First-principles data

compound, space group, case, functional, calculated minimum direct band gap [eV], experiment
MoTiS4, Cm, "isolated sheet, 1-layer-thick film", HSE06+D3(BJ), 0.485, -
stannite HgCu2GeS4, -, -, HSE06, 1.095, "HgCu2GeS4 (high-temperature orthorhombic, Pmn21): band gap = 1.6 eV"
MgHgTe2, Pmn21, -, SCAN+rVV10, 0.642, -
(100)-oriented Al5P3Sb2 surface, Imm2, film thickness 6.1 Å, HISS, 1.002, -